With r2SCANh, we obtain for monoclinic Sn$_7$WO$_{16}$ in #5 a D$_{calc}$ of 7.48 g/cm3 and an energy above the lowest-energy combination of other phases of 63 meV/atom. Calculations on tetragonal ZnBeGe$_2$N$_4$ in #82 with r2SCAN+rVV10 yield a D$_{calc}$ of 5.63 g/cm3, an energy above the lowest-energy combination of other phases of 37 meV/atom and a cohesive energy per atom of 4.68 eV per atom. In experiments on Ag2HgGeS4 (orthorhombic), the density is 5.629 g/cm³ (calculated from X-ray cell). Calculations on tetragonal Ag$_2$HgGeS$_4$ in #121 with r²SCAN yield a D$_{calc}$ of 5.53 g/cm3, an energy above the lowest-energy combination of other phases of 11 meV/atom and a cohesive energy per atom of 3.03 eV per atom. With r²SCAN, we obtain for CaCu3Mn3RuO12 in R-3 a D$_{calc}$ of 6.01 g/cm3, an energy above the lowest-energy combination of other phases of 18 meV/atom, a cohesive energy per atom of 4.86 eV per atom and a N(E$_F$) of 0.28 per eV per atom. Calculations on Y2AsO in Pmmn with r2SCAN+rVV10 yield a D$_{calc}$ of 5.37 g/cm3, an energy above the lowest-energy combination of other phases of 42 meV/atom, a cohesive energy per atom of 6.16 eV per atom and a N(E$_F$) of 0.32 per eV per atom. As measured, Nb2C (P-3m1) has a density of 7.85 g/cm³ (Mo2C type, x-ray). Calculations on trigonal Nb$_2$C in #164 with r2SCAN+D4 yield a D$_{calc}$ of 7.79 g/cm3, an energy above the lowest-energy combination of other phases of 12 meV/atom and a N(E$_F$) of 0.28 per eV per atom. Calculations on tetragonal Mg$_2$HgCdSe$_4$ in #121 with r2SCAN+rVV10 yield a D$_{calc}$ of 5.16 g/cm3, an energy above the lowest-energy combination of other phases of 23 meV/atom and a cohesive energy per atom of 3.01 eV per atom. With r²SCAN, we obtain for monoclinic Hf$_2$GaGe in #11 a D$_{calc}$ of 11.43 g/cm3, an energy above the lowest-energy combination of other phases of -16 meV/atom, a cohesive energy per atom of 5.60 eV per atom and a N(E$_F$) of 0.36 per eV per atom. With r2SCAN+rVV10, we obtain for tetragonal Li$_2$SnSiS$_4$ in #121 a D$_{calc}$ of 3.06 g/cm3, an energy above the lowest-energy combination of other phases of 23 meV/atom and a cohesive energy per atom of 3.98 eV per atom. With r²SCAN, we obtain for hexagonal BaZnBe$_2$O$_4$ in #190 a D$_{calc}$ of 4.89 g/cm3, an energy above the lowest-energy combination of other phases of 41 meV/atom and a cohesive energy per atom of 5.37 eV per atom. With r²SCAN, we obtain for orthorhombic Y$_5$Sn$_4$ in #64 a D$_{calc}$ of 5.92 g/cm3, an energy above the lowest-energy combination of other phases of -12 meV/atom, a cohesive energy per atom of 4.63 eV per atom and a N(E$_F$) of 0.39 per eV per atom. With r²SCAN, we obtain for CoIr in Pmma a D$_{calc}$ of 16.50 g/cm3, an energy above the lowest-energy combination of other phases of 39 meV/atom, a cohesive energy per atom of 5.89 eV per atom and a N(E$_F$) of 0.94 per eV per atom. With r2SCAN+rVV10, we obtain for HfCuGeAs in P4/nmm a D$_{calc}$ of 10.00 g/cm3, an energy above the lowest-energy combination of other phases of 3 meV/atom, a cohesive energy per atom of 5.07 eV per atom and a N(E$_F$) of 0.12 per eV per atom. With r²SCAN, we obtain for ScNi3As2 in C2/m a D$_{calc}$ of 7.40 g/cm3, an energy above the lowest-energy combination of other phases of 6 meV/atom, a cohesive energy per atom of 4.64 eV per atom and a N(E$_F$) of 0.52 per eV per atom. Calculations on orthorhombic YMgCu$_{10}$ in #47 with r²SCAN yield a D$_{calc}$ of 7.37 g/cm3, an energy above the lowest-energy combination of other phases of 31 meV/atom, a cohesive energy per atom of 3.83 eV per atom and a N(E$_F$) of 0.38 per eV per atom. Calculations on monoclinic Y$_2$Sc$_3$Rh$_2$ in #12 with PBEsol yield a D$_{calc}$ of 5.59 g/cm3, an energy above the lowest-energy combination of other phases of 21 meV/atom and a N(E$_F$) of 1.25 per eV per atom. With r2SCAN+rVV10, we obtain for rhombohedral Pb$_2$SbI in #166 a D$_{calc}$ of 7.74 g/cm3, an energy above the lowest-energy combination of other phases of -24 meV/atom and a cohesive energy per atom of 2.94 eV per atom. Experimentally, TeO3 (R-3c) has a density of 5.07 g/cm³. With r2SCAN+rVV10, we obtain for beta-TeO$_3$ a D$_{calc}$ of 6.42 g/cm3, an energy above the lowest-energy combination of other phases of -74 meV/atom and a cohesive energy per atom of 3.78 eV per atom. With r²SCAN, we obtain for orthorhombic Mg$_2$IrO$_4$ in #20 a D$_{calc}$ of 6.62 g/cm3, an energy above the lowest-energy combination of other phases of 75 meV/atom and a cohesive energy per atom of 5.16 eV per atom. Calculations on rhombohedral Mn$_3$Co$_2$ in #166 with r²SCAN yield a D$_{calc}$ of 7.61 g/cm3, an energy above the lowest-energy combination of other phases of 85 meV/atom, a cohesive energy per atom of 3.95 eV per atom and a N(E$_F$) of 0.71 per eV per atom. Calculations on monoclinic Na$_2$MgSiO$_4$ in #7 with r²SCAN yield a D$_{calc}$ of 2.69 g/cm3, an energy above the lowest-energy combination of other phases of -8 meV/atom and a cohesive energy per atom of 5.15 eV per atom. Calculations on tetragonal Ba$_4$SnS$_5$ in #87 with r2SCAN+rVV10 yield a D$_{calc}$ of 4.43 g/cm3 and a cohesive energy per atom of 4.78 eV per atom. In the lab, Ag2SiO3 (P212121) shows a density of 6070 kg/m³ (orthorhombic). With r²SCAN, we obtain for orthorhombic Ag$_2$SiO$_3$ in #19 a D$_{calc}$ of 6.01 g/cm3, an energy above the lowest-energy combination of other phases of 13 meV/atom and a cohesive energy per atom of 4.73 eV per atom. With r²SCAN, we obtain for BaAu2Zn3 in C2/m a D$_{calc}$ of 9.25 g/cm3, an energy above the lowest-energy combination of other phases of 47 meV/atom, a cohesive energy per atom of 2.64 eV per atom and a N(E$_F$) of 0.33 per eV per atom. With r²SCAN, we obtain for hexagonal Sc$_3$Ru$_3$BP$_2$ in #189 a D$_{calc}$ of 6.69 g/cm3, an energy above the lowest-energy combination of other phases of -54 meV/atom, a cohesive energy per atom of 6.03 eV per atom and a N(E$_F$) of 0.19 per eV per atom. In the lab, Zr2Be17 (R-3m) shows a density of 3.081 g/cm³ (X-ray density). With r²SCAN, we obtain for rhombohedral Zr$_2$Be$_{17}$ in #166 a D$_{calc}$ of 3.12 g/cm3, an energy above the lowest-energy combination of other phases of -26 meV/atom, a cohesive energy per atom of 4.25 eV per atom and a N(E$_F$) of 0.16 per eV per atom. When BiAlO3 (R3c) is measured, the density is 8.201 g/cm³ (perovskite, from unit-cell volume). With r²SCAN, we obtain for rhombohedral BiAlO3 in R3c a D$_{calc}$ of 8.49 g/cm3, an energy above the lowest-energy combination of other phases of 52 meV/atom and a cohesive energy per atom of 5.13 eV per atom. Calculations on orthorhombic BaGeN$_2$ in #64 with r²SCAN yield a D$_{calc}$ of 5.96 g/cm3, an energy above the lowest-energy combination of other phases of -85 meV/atom and a cohesive energy per atom of 4.56 eV per atom. With r2SCAN+rVV10, we obtain for tetragonal Ta$_6$ReAu in #123 a D$_{calc}$ of 17.66 g/cm3, an energy above the lowest-energy combination of other phases of 75 meV/atom, a cohesive energy per atom of 7.87 eV per atom and a N(E$_F$) of 0.77 per eV per atom. Calculations on rhombohedral MgHfO$_3$ in #161 with r2SCAN+rVV10 yield a D$_{calc}$ of 7.39 g/cm3, an energy above the lowest-energy combination of other phases of 41 meV/atom and a cohesive energy per atom of 6.90 eV per atom. With r²SCAN, we obtain for Ag2Zn2F7 in Fd-3m a D$_{calc}$ of 5.70 g/cm3, an energy above the lowest-energy combination of other phases of 11 meV/atom, a cohesive energy per atom of 3.30 eV per atom and a N(E$_F$) of 0.23 per eV per atom. Calculations on rhombohedral CdGaSbS in #160 with r2SCAN+rVV10 yield a D$_{calc}$ of 5.20 g/cm3, an energy above the lowest-energy combination of other phases of 15 meV/atom and a cohesive energy per atom of 3.03 eV per atom.